Crystal	Symmetry	Case	Method	Remark	Energy of substitution [eV]
Ti9NbZn2	P4/mmm, No. 123	Hf-for-Ti substitution (HfTi) (site 2 of 4), 1/18 substitution	DFT-LDA	doubtful: it includes the strain energy of another functional's geometry	0.17
Ga2Se3	I4_1md, No. 109	Sb-for-Se substitution (SbSe) (3-fold site), 1/24 substitution	HSE06 hybrid DFT	doubtful: it includes the strain energy of another functional's geometry	2.23
L12 TiAl3	Pm-3m	Mo substituting for Ti, 1 in 8	r²SCAN+SOC	doubtful: it includes the strain energy of another functional's geometry	1.20
La9ScSn2	P4/mmm	In substituting for Sn, 1 in 4	HSE06 hybrid DFT	doubtful: it includes the strain energy of another functional's geometry	0.58
MgLa2Pt3Sn4	C222, No. 21	Bi-for-Sn substitution (BiSn) (site 3 of 3), 1/12 substitution	r²SCAN+SOC	doubtful: it includes the strain energy of another functional's geometry	0.34
Ag2CdSnS4	I-42m, No. 121	P-for-S substitution (PS), 1/16 substitution	PBEsol+D3	doubtful: it includes the strain energy of another functional's geometry	1.51
CsScS2	R3m, No. 160	Sb-for-S substitution (SbS) (site 2 of 2), 1/14 substitution	DFT-LDA	doubtful: it includes the strain energy of another functional's geometry	3.96
L12 Pd3Sn	Pm-3m	Ir substituting for Pd, 1 in 24	r²SCAN+SOC	doubtful: it includes the strain energy of another functional's geometry	1.19
Mg2La3Al7	R-3m	In substituting for Al (7-fold site), 1 in 28	SevenNet-l3i5 (machine-learned potential)	-	0.05
CsCl-type RhIn	Pm-3m, No. 221	Ta-for-Rh substitution (TaRh), 1/16 substitution	r²SCAN+SOC	doubtful: it includes the strain energy of another functional's geometry	2.59
TlBr2I	P63/mmc	Te substituting for I, 1 in 8	DFT (PBEsol)	-	1.36
Ca4Bi2O	I4/mmm	Se substituting for Bi, 1 in 10	PET-MAD-S 1.6+D3(BJ) (machine-learned potential)	-	-1.56
Ti5TaIr2	P-4m2, No. 115	Ni-for-Ir substitution (NiIr), 1/8 substitution	MACE-MPA-0 (machine-learned potential)	-	1.46
Ni2Al9	P2_1/c, No. 14	Zn-for-Al substitution (ZnAl) (site 5 of 5), 1/36 substitution	r²SCAN+SOC	doubtful: it includes the strain energy of another functional's geometry	0.22
Ca4MgAg5	P4/mmm	Sr substituting for Ca (8-fold site), 1 in 16	vdW-DF2	doubtful: it includes the strain energy of another functional's geometry	0.16
VCoNi3Si7	Amm2, No. 38	Sb-for-Si substitution (Sb_Si) (site 3 of 5), 1/14 substitution	BLYP	doubtful: it includes the strain energy of another functional's geometry	1.55
MgAl2O4	Cmcm, No. 63	Re-for-Mg substitution (ReMg), 1/6 substitution	SCAN+rVV10	doubtful: it includes the strain energy of another functional's geometry	9.75
InGaS3	P6_1, No. 169	Hf-for-In substitution (HfIn), 1/6 substitution	DFT (PBEsol)	-	-1.26
Ta3AlB8	P6/mmm, No. 191	Ti-for-Ta substitution (TiTa) (site 1 of 2), 1/12 substitution	r²SCAN+SOC	doubtful: it includes the strain energy of another functional's geometry	-1.69
Zn2BiSbO6	R-3	N substituting for O, 1 in 18	HSE06 hybrid DFT	doubtful: it includes the strain energy of another functional's geometry	4.83
HfZrCTe	P6_3mc, No. 186	I-for-Te substitution (ITe), 1/8 substitution	DFT (PBEsol)	doubtful	0.73
NaLi2InF6	R3, No. 146	Pb-for-Li substitution (PbLi) (site 1 of 2), 1/8 substitution	DFT (PBEsol)	-	4.68
Ti6ZnBi	Pm-3, No. 200	Mg-for-Bi substitution (MgBi), 1/4 substitution	r²SCAN+SOC	-	1.38
ordered BaS0.2Se0.8	Immm, No. 71	P-for-Se substitution (PSe) (site 2 of 2), 1/20 substitution	HSE06 hybrid DFT	-	3.31